Calculated properties

| Compound | Space group | System | Theory | Density of electronic states g(E) within roughly 0.4 eV on either side of the Fermi level [states/eV per atom] |
|---|---|---|---|---|
| Ag6 Sn5 | #12 | V_Ag (q = 0) defect (12-fold site), supercell size: 33 atoms | DFT (r2SCAN) | 0.348 |